Calculated properties

single Co adatom at a square-microfacet (A-type) step on the Zr(0001) surface; DFT-PBEsol (remark: the same calculation in r2SCAN+rVV10 missed its lab check on barriers; relaxed in another spin state, of nearly the same energy; functionals disagree on its spin); hopping barrier for interlayer transport down the step, measured from the upper-edge site: 0.315 eV; Ehrlich-Schwoebel (ES) barrier, hopping mechanism, as descent saddle minus terrace saddle: -0.145 eV